Relaxed structures from a DFT study of K on Mg's site in MgZn7Se8 (F-43m)

They can include metastable forms and reference structures, such as a clean host or a free molecule. Learned potentials proposed many of the starting structures, and made any amorphous part.

A periodic cell (KMg3Se32Zn28, charge +2, net moment 1 μB), relaxed in HSE06 with forces of up to 0.13 eV/Å left:
64
Lattice="0 11.4043 0 -11.4043 0 0 0 0 11.4043" pbc="T T T"
Zn -5.614 0.026 0.028
Zn -11.294 5.747 0
Mg -5.804 5.683 0.022
Zn -2.942 2.938 0.138
Zn -8.344 8.574 0.256
Zn -2.942 8.55 0.273
Se -9.835 0.818 0.777
Se -1.397 4.338 1.409
Se -4.257 1.455 1.507
Se -7.237 4.178 1.462
Se -4.312 7.057 1.532
Se -9.964 7.192 1.466
Se -1.496 9.95 1.598
Se -6.865 9.962 1.567
Zn -8.521 11.322 2.729
Zn -8.549 5.727 2.826
Zn -5.739 2.862 2.886
Zn -2.85 5.702 2.912
Zn -0.059 8.561 2.91
Zn -2.887 11.366 2.91
Zn -5.609 8.484 3.019
Zn -0.321 3.092 3.124
Se -7.262 1.451 4.179
Se -9.902 4.183 4.197
Se -9.96 10.004 4.249
Se -1.425 1.385 4.339
Se -4.292 4.283 4.295
Se -7.156 7.115 4.324
Se -1.449 7.125 4.313
Se -4.248 9.959 4.361
Zn -11.3 0.01 5.713
Mg -5.827 0.004 5.672
Zn -8.538 2.824 5.735
Zn -2.838 2.891 5.689
Mg -11.321 5.661 5.663
Zn -5.702 5.719 5.724
Zn -2.88 8.521 5.712
Zn -8.544 8.628 5.684
Se -4.335 1.536 7.041
Se -7.15 4.322 7.128
Se -9.889 7.147 7.143
Se -1.447 10.025 7.1
Se -9.947 1.436 7.198
Se -1.459 4.308 7.15
Se -4.287 7.141 7.17
Se -7.189 9.958 7.232
Zn -0.405 8.088 8.111
Zn -3.095 0.037 8.415
Zn -11.331 2.966 8.508
Zn -5.611 3.02 8.495
Zn -8.318 0.219 8.592
Zn -8.538 5.7 8.627
Zn -2.852 5.75 8.584
Zn -5.694 8.568 8.6
Se -1.736 1.788 9.717
Se -6.847 1.561 9.954
Se -9.938 4.257 10.021
Se -4.223 4.339 9.979
Se -7.198 7.223 9.984
Se -4.225 9.969 10.013
Se -1.436 7.152 10.062
K -0.836 10.396 10.193
Se -9.366 10.536 10.541
Zn -8.475 2.72 11.337

A periodic cell (KMg3Se32Zn28, charge +3), relaxed in DD-RSH-CAM:
64
Lattice="0 11.4043 0 -11.4043 0 0 0 0 11.4043" pbc="T T T"
Zn -5.56 0.027 0.004
Zn -11.281 5.698 0.011
Zn -8.327 8.676 0.037
Se -9.91 0.766 0.789
Se -9.762 7.115 1.337
Se -4.073 1.367 1.443
Se -7.22 4.053 1.408
Se -1.423 4.337 1.357
Se -4.544 6.95 1.482
Se -6.876 9.973 1.465
Se -1.745 9.023 2.403
Zn -3.016 5.573 2.746
Zn -8.424 11.396 2.663
Zn -5.631 2.786 2.796
Zn -8.423 5.642 2.795
Zn -10.795 8.66 2.787
Zn -5.711 8.495 2.986
Zn -0.316 3.109 3.064
Zn -2.996 11.382 3.154
Se -7.24 1.524 4.137
Se -1.794 7.375 4.089
Se -9.953 4.289 4.165
Se -1.368 1.368 4.31
Se -4.297 4.231 4.283
Se -7.16 7.085 4.336
Se -9.761 10.1 4.329
Se -4.468 10.001 4.441
Mg -11.283 5.896 5.539
Zn -11.269 0.033 5.746
Zn -8.563 2.893 5.679
Zn -2.809 2.887 5.705
Zn -5.689 5.694 5.72
Mg -5.919 0.149 5.765
Zn -8.43 8.618 5.771
Zn -3.028 8.721 5.88
Se -1.399 4.471 6.951
Se -9.931 1.503 7.149
Se -4.267 1.514 7.072
Se -7.148 4.311 7.11
Se -1.42 10.099 7.121
Se -4.281 7.126 7.178
Se -9.941 7.252 7.158
Se -7.171 10.018 7.296
Zn -0.295 8.376 8.313
Zn -0.011 3.024 8.413
Zn -2.833 0.221 8.528
Zn -5.596 2.989 8.483
Zn -8.565 5.711 8.547
Zn -2.798 5.709 8.539
Zn -8.433 0.223 8.622
Zn -5.647 8.611 8.581
Se -1.373 1.632 9.812
Se -7.182 7.227 9.885
Se -6.875 1.511 9.954
Se -9.949 4.273 9.958
Se -4.209 4.342 9.956
Se -4.129 9.993 9.994
Se -1.38 7.155 10.072
Se -9.697 10.524 10.477
Zn -8.553 2.696 11.26
Zn -2.801 2.849 11.294
Mg -5.933 5.57 11.297
Zn -3.251 8.123 11.302
K -1.182 10.568 11.364

A periodic cell (KMg3Se32Zn28, charge +1), relaxed in DD-RSH-CAM:
64
Lattice="0 11.4043 0 -11.4043 0 0 0 0 11.4043" pbc="T T T"
Zn -0.024 5.698 0.001
Zn -8.388 8.236 0.002
Zn -8.615 2.923 0.096
Mg -5.537 5.658 0.069
Zn -2.863 8.687 0.119
Se -7.308 10.033 1.309
Se -1.322 10.113 1.299
Se -4.326 1.454 1.389
Se -7.143 4.333 1.449
Se -1.475 4.334 1.431
Se -10.036 7.166 1.4
Se -4.251 7.239 1.496
Se -9.995 1.708 1.648
Zn -2.767 0.047 2.709
Zn -5.707 2.901 2.831
Zn -8.598 5.736 2.836
Zn -5.796 8.65 2.754
Zn -0.081 8.688 2.783
Zn -8.624 0.152 2.867
Zn -2.847 5.775 2.875
Zn -0.061 3.051 2.992
Se -4.264 10.031 4.072
Se -7.116 7.156 4.205
Se -7.15 1.522 4.258
Se -1.469 1.492 4.276
Se -4.271 4.325 4.258
Se -1.427 7.253 4.254
Se -9.99 10.031 4.259
Se -9.989 4.481 4.416
Zn -8.38 8.728 5.53
Mg -5.535 0.148 5.574
Zn -2.982 8.606 5.569
Zn -0.023 0.057 5.651
Zn -8.601 2.898 5.676
Zn -2.844 2.94 5.711
Zn -5.711 5.727 5.662
Mg -0.061 5.925 5.852
Se -6.908 10.002 6.992
Se -1.634 10.121 7
Se -10.03 1.462 7.107
Se -7.123 4.278 7.088
Se -4.271 7.139 7.07
Se -4.26 1.568 7.168
Se -1.424 4.325 7.181
Se -9.61 7.392 7.319
Zn -8.383 0.053 8.174
Zn -2.984 5.631 8.536
Zn -5.583 8.602 8.529
Zn -2.88 0.185 8.619
Zn -5.806 2.821 8.583
Zn -0.082 2.853 8.622
Zn -0.723 8.681 8.626
Zn -8.39 5.597 8.666
Se -9.746 9.07 8.99
Se -6.92 7.075 9.928
Se -7.304 1.371 9.969
Se -1.34 1.375 10.034
Se -4.272 4.142 9.962
Se -9.987 4.317 9.971
Se -4.264 10.047 9.983
Se -1.633 7.051 10.057
K -10.361 11.107 11.011
Zn -5.749 0.027 11.372
Zn -2.78 2.775 11.386

A periodic cell (KMg3Se32Zn28, net moment 1 μB), relaxed in DD-RSH-CAM:
64
Lattice="0 11.4043 0 -11.4043 0 0 0 0 11.4043" pbc="T T T"
Zn -5.71 -0.001 0.029
Zn -0.006 5.701 0.03
Zn -8.606 2.804 0.089
Mg -5.709 5.699 0.072
Zn -2.822 8.588 0.105
Zn -2.974 2.967 0.172
Zn -8.441 8.435 0.17
Se -10.032 1.378 1.403
Se -4.308 1.417 1.496
Se -7.169 4.241 1.469
Se -1.42 4.302 1.496
Se -9.992 7.102 1.496
Se -4.257 7.153 1.48
Se -7.108 9.989 1.496
Se -1.416 9.994 1.46
Zn -8.636 0.032 2.834
Zn -11.377 2.774 2.834
Zn -5.744 2.852 2.899
Zn -8.557 5.666 2.899
Zn -2.855 5.735 2.905
Zn -5.674 8.555 2.905
Zn -0.035 8.606 2.86
Zn -2.804 11.374 2.861
Se -1.426 1.426 4.315
Se -7.22 1.455 4.257
Se -9.955 4.19 4.257
Se -4.293 4.288 4.286
Se -7.122 7.118 4.287
Se -1.461 7.2 4.28
Se -4.209 9.948 4.28
Se -9.985 9.984 4.315
Mg -5.714 0.009 5.608
Mg -11.4 5.696 5.609
Zn -2.86 2.868 5.699
Zn -5.706 5.704 5.726
Zn -8.542 8.55 5.7
Zn -0.008 11.403 5.736
Zn -8.584 2.825 5.757
Zn -2.827 8.582 5.77
Se -4.344 1.483 7.079
Se -7.14 4.27 7.136
Se -1.474 4.343 7.09
Se -9.927 7.066 7.08
Se -4.272 7.138 7.143
Se -7.068 9.936 7.09
Se -10.004 1.406 7.224
Se -1.402 10.007 7.241
Zn -2.997 0.037 8.507
Zn -0.022 2.983 8.51
Zn -11.371 8.414 8.509
Zn -8.428 11.388 8.511
Zn -5.735 2.852 8.571
Zn -8.559 5.675 8.572
Zn -2.849 5.735 8.575
Zn -5.676 8.561 8.575
Se -1.889 1.897 9.688
Se -9.514 9.524 9.689
Se -4.306 4.307 9.947
Se -7.102 7.102 9.948
Se -7.134 1.431 10.014
Se -9.98 4.276 10.014
Se -1.427 7.142 10.02
Se -4.268 9.983 10.019
K -0.06 11.352 10.594

A periodic cell (KMg3Se32Zn28, charge -1), relaxed in DD-RSH-CAM with forces of up to 0.19 eV/Å left:
64
Lattice="0 11.4043 0 -11.4043 0 0 0 0 11.4043" pbc="T T T"
Zn -8.544 2.864 0.01
Zn -2.925 8.489 0.017
K -0.168 11.245 0.047
Se -4.267 1.445 1.417
Se -1.421 4.279 1.428
Se -9.967 7.143 1.416
Se -7.125 9.987 1.428
Se -9.845 1.555 1.534
Se -7.14 4.269 1.452
Se -4.323 7.085 1.467
Se -1.775 9.639 1.784
Zn -11.363 2.868 2.849
Zn -5.7 2.859 2.844
Zn -8.552 5.711 2.843
Zn -8.535 0.037 2.853
Zn -2.918 0.011 2.922
Zn -2.849 5.705 2.852
Zn -11.402 8.492 2.919
Zn -5.7 8.558 2.854
Se -1.42 1.449 4.267
Se -7.128 1.468 4.265
Se -9.94 4.281 4.267
Se -4.277 4.28 4.275
Se -7.132 7.133 4.273
Se -1.461 7.09 4.315
Se -4.318 9.948 4.317
Se -9.964 9.987 4.269
Mg -5.73 0.023 5.708
Zn -0.001 0.005 5.698
Zn -8.553 2.855 5.693
Zn -2.847 2.864 5.703
Mg -11.388 5.68 5.707
Zn -5.706 5.706 5.701
Zn -8.55 8.561 5.704
Zn -2.848 8.559 5.699
Se -9.971 1.44 7.12
Se -4.293 1.474 7.109
Se -7.131 4.279 7.12
Se -1.457 4.292 7.124
Se -9.939 7.118 7.112
Se -4.273 7.136 7.125
Se -7.122 9.954 7.125
Se -1.424 9.984 7.13
Zn -8.517 0.007 8.525
Zn -2.878 0.042 8.513
Zn -5.7 2.862 8.549
Zn -0.002 2.89 8.522
Zn -11.365 8.537 8.518
Zn -5.696 8.563 8.549
Zn -8.55 5.708 8.551
Zn -2.847 5.718 8.552
Se -1.604 1.634 9.781
Se -9.772 9.812 9.787
Se -4.289 4.299 9.935
Se -7.114 7.124 9.934
Se -7.116 1.441 9.974
Se -9.97 4.29 9.971
Se -1.421 7.15 9.969
Se -4.263 9.989 9.966
Zn -5.699 0.003 11.402
Zn -2.875 2.9 11.373
Mg -5.73 5.682 11.395
Zn -0.003 5.709 11.401
Zn -8.509 8.536 11.376

A periodic cell (KMg3Se32Zn28, net moment 1 μB), relaxed in DD-RSH-CAM with forces of up to 0.21 eV/Å left:
64
Lattice="0 11.4043 0 -11.4043 0 0 0 0 11.4043" pbc="T T T"
Zn -5.71 0.012 0.018
Zn -2.919 2.908 0.05
Mg -5.71 5.706 0.031
Zn -0.024 5.699 0.02
Zn -8.597 2.864 0.077
Zn -8.431 8.421 0.13
Zn -2.881 8.585 0.085
Se -4.319 1.45 1.461
Se -9.956 1.512 1.524
Se -7.163 4.287 1.463
Se -1.455 4.307 1.462
Se -10.018 7.139 1.463
Se -4.296 7.15 1.473
Se -1.536 9.94 1.543
Se -7.146 10.01 1.462
Zn -2.873 0.019 2.878
Zn -8.603 0.061 2.878
Zn -5.74 2.877 2.875
Zn -0.024 2.854 2.869
Zn -8.579 5.701 2.872
Zn -2.881 5.727 2.88
Zn -5.705 8.574 2.877
Zn -0.075 8.588 2.885
Se -1.452 1.449 4.315
Se -7.171 1.472 4.281
Se -9.965 4.253 4.271
Se -4.296 4.29 4.291
Se -7.131 7.127 4.269
Se -1.479 7.159 4.29
Se -9.998 9.992 4.29
Se -4.264 9.962 4.281
Mg -5.689 0.04 5.665
Zn -0.02 0.009 5.714
Zn -8.585 2.851 5.726
Zn -2.876 2.876 5.73
Zn -5.717 5.71 5.714
Mg -0.031 5.686 5.666
Zn -8.558 8.559 5.659
Zn -2.857 8.58 5.73
Se -4.302 1.475 7.143
Se -7.134 4.266 7.129
Se -1.471 4.302 7.142
Se -9.916 7.085 7.085
Se -4.272 7.13 7.13
Se -7.086 9.924 7.081
Se -10.014 1.435 7.171
Se -1.436 10.01 7.181
Zn -8.416 0.065 8.428
Zn -0.065 8.405 8.433
Zn -2.908 0.066 8.579
Zn -5.722 2.86 8.578
Zn -0.069 2.899 8.577
Zn -8.571 5.648 8.557
Zn -2.863 5.717 8.577
Zn -5.658 8.566 8.552
Se -9.441 9.444 9.494
Se -1.628 1.625 9.89
Se -7.12 7.116 9.906
Se -7.157 1.444 10.011
Se -9.996 4.281 10.001
Se -4.299 4.297 9.958
Se -1.448 7.156 10.016
Se -4.285 9.989 10
K -11.165 11.14 10.982

A periodic cell (KMg3Se32Zn28, charge +2, net moment 1 μB), relaxed in DD-RSH-CAM with forces of up to 0.14 eV/Å left:
64
Lattice="0 11.4043 0 -11.4043 0 0 0 0 11.4043" pbc="T T T"
Zn -5.618 0.026 0.029
Mg -5.811 5.679 0.022
Zn -11.288 5.754 0.001
Zn -2.951 2.944 0.155
Zn -2.942 8.541 0.277
Zn -8.351 8.58 0.258
Se -9.877 0.809 0.768
Se -1.382 4.338 1.407
Se -4.262 1.449 1.517
Se -7.235 4.182 1.454
Se -4.324 7.038 1.525
Se -9.963 7.195 1.475
Se -6.867 9.966 1.571
Se -1.487 9.958 1.585
Zn -8.54 11.331 2.711
Zn -8.543 5.727 2.829
Zn -5.743 2.864 2.89
Zn -2.842 5.698 2.911
Zn -0.061 8.565 2.911
Zn -2.886 11.362 2.912
Zn -5.606 8.483 3.017
Zn -0.298 3.069 3.104
Se -7.266 1.442 4.181
Se -9.903 4.187 4.203
Se -9.957 10.006 4.246
Se -1.419 1.381 4.337
Se -4.289 4.283 4.294
Se -7.15 7.112 4.326
Se -1.438 7.115 4.323
Se -4.259 9.97 4.374
Zn -11.295 0.011 5.714
Mg -5.836 0.009 5.665
Zn -8.533 2.826 5.741
Zn -2.829 2.893 5.687
Mg -11.319 5.653 5.659
Zn -5.692 5.721 5.727
Zn -2.878 8.523 5.713
Zn -8.536 8.63 5.68
Se -4.344 1.534 7.022
Se -7.146 4.325 7.128
Se -1.453 4.317 7.148
Se -9.884 7.131 7.124
Se -1.438 10.024 7.103
Se -9.943 1.431 7.203
Se -4.281 7.144 7.176
Se -7.179 9.965 7.224
Zn -0.385 8.089 8.115
Zn -3.115 0.018 8.389
Zn -11.318 2.978 8.504
Zn -5.603 3.021 8.495
Zn -8.317 0.212 8.6
Zn -8.532 5.701 8.628
Zn -2.845 5.754 8.596
Zn -5.693 8.569 8.604
Se -1.766 1.807 9.691
Se -6.843 1.562 9.956
Se -9.93 4.259 10.031
Se -4.225 4.346 9.991
Se -7.192 7.218 9.995
Se -4.223 9.964 10.019
Se -1.43 7.167 10.07
K -0.869 10.418 10.192
Se -9.402 10.535 10.544
Zn -8.485 2.705 11.346

A periodic cell (KMg3Se32Zn28, net moment 1 μB), relaxed in HSE06:
64
Lattice="0 11.4043 0 -11.4043 0 0 0 0 11.4043" pbc="T T T"
Zn -5.71 -0.001 0.031
Zn -0.007 5.7 0.031
Zn -8.605 2.805 0.088
Mg -5.71 5.699 0.075
Zn -2.819 8.591 0.102
Zn -2.967 2.96 0.166
Zn -8.449 8.442 0.165
Se -10.022 1.388 1.414
Se -4.306 1.421 1.493
Se -7.175 4.235 1.477
Se -1.424 4.3 1.492
Se -9.989 7.104 1.492
Se -4.247 7.163 1.483
Se -7.109 9.985 1.491
Se -1.417 9.992 1.458
Zn -8.633 0.033 2.835
Zn -11.376 2.776 2.835
Zn -5.742 2.852 2.898
Zn -8.557 5.668 2.898
Zn -2.857 5.734 2.903
Zn -5.676 8.553 2.902
Zn -0.038 8.608 2.854
Zn -2.801 11.371 2.854
Se -1.426 1.423 4.313
Se -7.221 1.461 4.253
Se -9.948 4.189 4.253
Se -4.294 4.29 4.288
Se -7.12 7.117 4.288
Se -1.466 7.205 4.269
Se -4.205 9.944 4.27
Se -9.987 9.984 4.313
Mg -5.713 0.007 5.609
Mg -11.403 5.697 5.609
Zn -2.861 2.865 5.698
Zn -5.706 5.704 5.727
Zn -8.545 8.549 5.698
Zn -0.008 11.402 5.738
Zn -8.582 2.828 5.757
Zn -2.831 8.578 5.766
Se -4.335 1.486 7.089
Se -7.138 4.271 7.139
Se -1.482 4.334 7.096
Se -9.923 7.075 7.09
Se -4.271 7.138 7.145
Se -7.077 9.928 7.096
Se -10.002 1.409 7.221
Se -1.406 10.003 7.232
Zn -2.988 0.039 8.518
Zn -0.03 2.977 8.517
Zn -11.369 8.423 8.519
Zn -8.434 11.38 8.518
Zn -5.736 2.85 8.572
Zn -8.559 5.674 8.573
Zn -2.85 5.734 8.576
Zn -5.676 8.559 8.575
Se -1.883 1.891 9.695
Se -9.52 9.529 9.697
Se -4.303 4.303 9.943
Se -7.106 7.106 9.943
Se -7.134 1.425 10.012
Se -9.985 4.276 10.012
Se -1.424 7.137 10.017
Se -4.274 9.985 10.017
K -0.053 11.359 10.594

A periodic cell (KMg3Se32Zn28, charge -1), relaxed in HSE06:
64
Lattice="0 11.4043 0 -11.4043 0 0 0 0 11.4043" pbc="T T T"
Zn -8.534 2.852 0.032
Zn -11.401 5.698 0.001
Mg -5.724 5.714 0.015
Zn -2.869 8.516 0.036
Zn -5.694 11.401 0
Se -4.263 1.426 1.431
Se -1.418 4.268 1.431
Se -9.963 7.119 1.432
Se -7.116 9.972 1.432
Se -7.13 4.259 1.47
Se -4.272 7.119 1.476
Se -9.829 1.554 1.574
Se -1.609 9.769 1.642
Zn -8.538 0.01 2.865
Zn -5.692 2.845 2.853
Zn -11.37 2.852 2.871
Zn -8.545 5.693 2.854
Zn -2.843 5.694 2.855
Zn -11.402 8.52 2.886
Zn -5.696 8.548 2.856
Zn -2.869 11.376 2.891
Se -1.423 1.429 4.283
Se -7.144 1.469 4.255
Se -9.926 4.257 4.267
Se -4.272 4.277 4.273
Se -7.121 7.123 4.275
Se -1.468 7.134 4.269
Se -4.268 9.925 4.282
Se -9.962 9.971 4.285
Zn -8.547 2.843 5.71
Zn -2.848 2.855 5.707
Mg -11.384 5.715 5.669
Zn -5.698 5.698 5.702
Zn -8.541 8.547 5.708
Zn -2.84 8.549 5.714
Zn -11.4 11.4 5.706
Mg -5.724 11.396 5.668
Se -9.967 1.423 7.135
Se -4.313 1.467 7.087
Se -7.123 4.275 7.124
Se -1.457 4.315 7.091
Se -9.924 7.115 7.125
Se -4.27 7.127 7.125
Se -7.111 9.93 7.127
Se -1.417 9.975 7.142
Zn -2.911 0.019 8.491
Zn -11.402 2.916 8.492
Zn -11.364 8.513 8.531
Zn -8.51 11.374 8.531
Zn -5.698 2.852 8.554
Zn -8.543 5.693 8.558
Zn -2.847 5.699 8.553
Zn -5.686 8.548 8.558
Se -1.75 1.768 9.646
Se -9.762 9.771 9.793
Se -4.306 4.31 9.939
Se -7.126 7.132 9.932
Se -7.117 1.426 9.976
Se -9.967 4.272 9.979
Se -1.42 7.126 9.976
Se -4.259 9.976 9.977
K -0.152 0.059 11.233
Zn -2.908 2.912 11.4
Zn -8.515 8.518 11.4

A periodic cell (KMg3Se32Zn28, charge -1), relaxed in DD-RSH-CAM:
64
Lattice="0 11.4043 0 -11.4043 0 0 0 0 11.4043" pbc="T T T"
Zn -8.532 2.853 0.031
Zn -11.401 5.697 0.002
Mg -5.725 5.715 0.012
Zn -8.514 8.517 0
Zn -2.87 8.514 0.034
Zn -5.693 11.4 0.001
Se -4.263 1.425 1.431
Se -1.419 4.269 1.433
Se -9.964 7.118 1.432
Se -7.114 9.972 1.433
Se -7.124 4.265 1.463
Se -4.28 7.111 1.468
Se -9.831 1.552 1.573
Se -1.605 9.774 1.637
Zn -8.537 0.007 2.866
Zn -5.692 2.846 2.853
Zn -11.373 2.852 2.873
Zn -8.544 5.692 2.855
Zn -2.843 5.695 2.856
Zn -11.399 8.521 2.886
Zn -5.693 8.547 2.857
Zn -2.869 11.378 2.892
Se -1.423 1.427 4.286
Se -7.139 1.464 4.259
Se -9.932 4.263 4.273
Se -4.272 4.276 4.274
Se -7.12 7.122 4.276
Se -1.46 7.129 4.275
Se -4.275 9.933 4.29
Se -9.963 9.97 4.287
Zn -8.547 2.843 5.71
Zn -2.847 2.855 5.708
Mg -11.384 5.716 5.666
Zn -5.697 5.698 5.703
Zn -8.54 8.546 5.71
Zn -2.841 8.549 5.714
Zn -11.4 11.4 5.709
Mg -5.725 11.399 5.667
Se -9.967 1.423 7.137
Se -4.32 1.463 7.08
Se -7.123 4.275 7.125
Se -1.452 4.323 7.083
Se -9.93 7.108 7.118
Se -4.27 7.126 7.125
Se -7.103 9.937 7.12
Se -1.418 9.974 7.143
Zn -2.915 0.018 8.487
Zn -11.403 2.921 8.488
Zn -11.366 8.51 8.53
Zn -8.507 11.375 8.53
Zn -5.698 2.851 8.556
Zn -8.543 5.693 8.558
Zn -2.846 5.699 8.554
Zn -5.685 8.549 8.558
Se -1.756 1.773 9.641
Se -9.761 9.77 9.793
Se -4.313 4.317 9.944
Se -7.12 7.127 9.938
Se -7.117 1.425 9.977
Se -9.966 4.271 9.98
Se -1.42 7.125 9.978
Se -4.258 9.976 9.979
K -0.151 0.051 11.234
Zn -2.912 2.916 11.401
